We ran GGA-PBE on ordered Ge0.5Si0.5C (P3m1, No. 156) (+1% biaxial strain in the (0001) plane) and found that its calculated energy gap is 1.71 eV.
We ran GGA-PBE on Ta2TiNbV2C4 (Pm) and found that its heat of formation is -0.60 eV per atom.
We ran GGA-PBE on C14 Laves phase NbFe2 (P63/mmc) (+2.25% shear strain between [0001] and [1-100]) and found that its average nearest-neighbor distance is 2.516 Å, its shortest center-to-vertex distance in the Fe coordination polyhedron is 2.379 Å and its longest Fe–neighbour distance in the first coordination sphere is 2.424 Å.
We ran DFT-LDA on ordered Sn0.25Ge0.125Si0.625 (Cmm2, No. 35) (remark: doubtful: the gap is so narrow that the bands may be inverted) and found that its directionally averaged hole effective mass (harmonic mean) is 0.170 m0.